LAK on r²SCAN geometries gives an O atom (bonded to 1 In, 1 Ga and 2 Zn at 1.88 to 2.21 Å) in low-density a-InGaZnO4 (ρ = 5.53 g/cm³) (defect-free, quenched sample 5) (remark: such values missed their lab check; a learned potential made the glass) a ¹⁷O quadrupolar coupling constant C_Q of -1.60 MHz.